Calculations on SnCd3S2Se2 (space group #160) with r2SCAN+rVV10 yield a computed energy band gap of 0.0 eV. Calculations on WMoRu3Ag3 (space group #38) with DFT-LDA yield a mean atomic volume of 15 A^3/atom.